Computed values

Nb2MoWSe10 in P-4m2; HSE06; calculated band gap 0.00 eV
W6NiGa in Pm-3; r²SCAN+rVV10; volume 14.9 Å³ per atom
orthorhombic CaCd in Pnma, No. 62; MVS; density of states within about 0.2 eV of the Fermi level 0.733 states/eV per atom
tetragonal Ni8Si in I4/mmm, No. 139; r2SCAN; density of states within about 0.2 eV of the Fermi level 0.869 states/eV per atom; spin polarisation near the Fermi level -54.92 %; shear modulus (Hill average) 99.29 GPa; Young's modulus (Hill average) 259.6 GPa; elastic constant C11 393.3 GPa; elastic constant C12 97.25 GPa
monoclinic Ta2TiVC3 in Cm, No. 8; mTASK; density of states within about 0.2 eV of the Fermi level 0.393 states/eV per atom
In2AlPAs2 in P3m1; SCAN; hole mass (harmonic mean over directions) 0.156 m_e
Rb2MgPo2 in Ibam; optB88-vdW; calculated smallest direct gap 1.613 eV
triclinic ordered Cd0.375Hg0.625O in P1, No. 1, 2 GPa; GW (G0W0 from r²SCAN); calculated smallest direct gap 1.463 eV